Computed values

alpha-aluminum oxide in #167, Tc incorporated on the Al sublattice (Tc_Al), charge +1, spin 3/2, about C3 symmetry, nucleus: Tc with 6 O at 1.96 to 2.00 Å, part of the defect and with the most spin by PBEsol on HSE06 geometries (remark: not checked against measurements) => C_Q(⁹⁹Tc) -2.19 MHz